{"compound": "α-cristobalite SiO2(101) with 4.9 single silanols per nm²", "system": "band of the O-H stretch of hydrogen-bonded OH bonded to Si (the 3rd highest in wavenumber of 3 such; one mode per cell) at the reacting site after the step O-H* + Si(nPr)(OMe)3 → O-Si(nPr)(OMe)2* + MeOH, 1.6 nm² cell", "method": "r2SCAN+rVV10", "remark": "the product may have lower forms", "mean length of the bonds involved in the stretch [angstrom]": 0.984, "Cartesian harmonic force constant k coupling the two atoms along their bond [eV/Å²]": 38.8, "H-bond contact distance between H and O [angstrom]": 1.70}
{"compound": "clean 2×1-reconstructed Si(001) surface", "system": "band of the symmetric Si-H stretch of SiH2 bonded to C and Si (one mode per cell) at the reacting site after the step Si2H6(g) → Si2H5* + H* (at the two atoms of one dimer (bare Si and bare C)), 2.4 nm² cell", "method": "GGA-PBEsol", "remark": "the product may have lower forms", "mean length of the bonds involved in the stretch [angstrom]": 1.505}